BiSc4AsTe2 (space group P2/m, No. 10) by DFT-r2SCAN → ΔHf -1.27 eV/atom
ZrCl3 (space group C2/m) by r2SCAN+rVV10 → stiffness matrix element C44 7.4 GPa, stiffness matrix element C55 3.9 GPa, stiffness matrix element C66 17.7 GPa, stiffness matrix element C15 -0.3 GPa, stiffness matrix element C25 -2.0 GPa, stiffness matrix element C35 -1.1 GPa
Pd3NiTiZrHfAs4 (space group Pm, No. 6) by DFT-r2SCAN → EFG tensor eigenvalue Vzz for Ni 0.92 ×10²¹ V/m², ηQ(Ni) 0.49, magnitude of the Ni quadrupole coupling constant 3.60 MHz, highest nuclear quadrupole resonance frequency of nickel 1.87 MHz
TaTiLaO6 (space group Pna21, No. 33) by DFT-HSE06 → calculated VBM–CBM gap 4.58 eV
PtNi2Y2 (space group Immm, No. 71) by DFT-r2SCAN (remark: metallic, and in good metals electrons carry most of the heat) → bulk modulus divided by modulus of rigidity 4.72, speed of sound (longitudinal) 4.16 km/s, vt 1.69 km/s, Debye sound velocity vD 1.92 km/s, characteristic Debye temperature Θ 217 K, minimum lattice thermal conductivity κ_min 0.61 W m⁻¹ K⁻¹
Pa2In2S5 (space group Cmce, No. 64) by r2SCAN+rVV10 → mean In Bader volume 28.2 Å3, mean Pa Bader volume 18.8 Å3, mean S Bader volume 25.2 Å3
PbKBrF2 (space group Cmcm, No. 63) by DFT-r2SCAN → ΔE(VB1–VB2) 0.00 eV
MgKCl3 (space group P4/mbm, No. 127) by GW (G0W0 from r2SCAN) → calculated VBM–CBM gap 8.07 eV
Hg2CdO6S (space group P-1, No. 2) by DFT-r2SCAN → shortest S–O bond length 1.47 Å, shortest Hg–O bond length 2.00 Å, shortest Cd–O bond length 2.25 Å
MoVP (space group Pnma, No. 62) by DFT-r2SCAN → 450 nm reflectance 57 %, 550 nm reflectance 62 %, 633 nm reflectance 64 %, 650 nm reflectance 64 %
MgAl(HPO4)(PO4)·2H2O (space group P21, No. 4) by DFT-r2SCAN → bulk modulus divided by modulus of rigidity 1.33, speed of sound (longitudinal) 5.95 km/s, vt 3.64 km/s, Debye sound velocity vD 4.02 km/s, characteristic Debye temperature Θ 558 K, minimum lattice thermal conductivity κ_min 1.6 W m⁻¹ K⁻¹
ZrY3K3Se8 (space group R-3m, No. 166) by r2SCAN+rVV10 → ΔHf -1.95 eV/atom
RhPtNiO6 (space group P-31c, No. 163) by r2SCAN+U → number of electrons in occupied 3d states per Ni atom 8.1, centroid of the occupied Ni 3d PDOS (EF = 0) -3.44 eV, number of electrons in occupied 5d states per Pt atom 7.4, centroid of the occupied Pt 5d PDOS (EF = 0) -4.64 eV, number of electrons in occupied 4d states per Rh atom 6.8, centroid of the occupied Rh 4d PDOS (EF = 0) -4.03 eV
FePa2S6 (space group P21/c) by DFT-r2SCAN → electron effective mass 6.30 m_e
Ga9Rh2Sr3 (space group Immm, No. 71) by DFT-r2SCAN → stiffness matrix element C11 141 GPa, stiffness matrix element C12 35.8 GPa, stiffness matrix element C13 48.2 GPa, stiffness matrix element C22 51.4 GPa, stiffness matrix element C23 27.0 GPa, stiffness matrix element C33 148 GPa
Y4Te3S4 (space group C2/m) by r2SCAN+rVV10 → electron DOS effective mass 1.1 m_e, effective DOS Nc (T = 300 K) 2.9e+19 per cm³, energy of the next conduction band above the lowest one 0.77 eV, valence-band hole effective mass 0.76 m_e, DOS effective mass m*_DOS (holes) 2.0 m_e, effective valence band density of states (300 K) 6.9e+19 per cm³
Sr2BN2Br (space group R-3m, No. 166) by r2SCAN with spin–orbit coupling → hole-band spin splitting 0.00 meV, VB spin-splitting coefficient α 0.00 eV Å, conduction-band spin splitting 0.00 meV, coefficient α of the linear-in-k spin splitting in the conduction band 0.00 eV Å
RuMnKO6 (space group P312, No. 149) by DFT-HSE06 → calculated smallest direct gap 1.81 eV
PtHfY (space group P4/nmm, No. 129) by DFT-r2SCAN → ε2 at 0.5 eV excluding the intraband (Drude) term 37, ε2 at 0.75 eV excluding the intraband (Drude) term 17, ε2 at 1 eV excluding the intraband (Drude) term 14, ε2 at 1.25 eV excluding the intraband (Drude) term 15, ε2 at 1.5 eV excluding the intraband (Drude) term 17, ε2 at 2 eV excluding the intraband (Drude) term 18
Fe4La3CaO12 (space group Pm, No. 6) by r2SCAN+U → stiffness matrix element C44 96.3 GPa, stiffness matrix element C55 79.3 GPa, stiffness matrix element C66 87.4 GPa, stiffness matrix element C15 -4.1 GPa, stiffness matrix element C25 10.9 GPa, stiffness matrix element C35 -3.9 GPa
InCs3Sb2 (space group Ibam, No. 72) by r2SCAN+rVV10 → ΔHf -0.61 eV/atom
Ga2Te5 (space group Cmc21, No. 36) by r2SCAN+rVV10 → number of electrons in occupied 4s states per Ga atom 1.2, centre of gravity of the occupied Ga 4s states with respect to the top of the valence band -6.82 eV, number of electrons in occupied 4p states per Ga atom 1.8, number of electrons in occupied 5s states per Te atom 1.8, centre of gravity of the occupied Te 5s states with respect to the top of the valence band -10.87 eV, number of electrons in occupied 5p states per Te atom 4.1
CaIrBO5 (space group P-1) by DFT-r2SCAN → cell volume per atom 10.4 Å^3/atom
VK2SeS2 (space group P-1, No. 2) by r2SCAN+rVV10 shifted to the HSE06 gap → refractive index n (λ → ∞) 2.18, optical permittivity ε_opt 4.75, real refractive index (589 nm) 2.46, long-wavelength birefringence 0.333, Δn(589 nm) 0.658, energy at which direct absorption first reaches 1 per micrometre 2.13 eV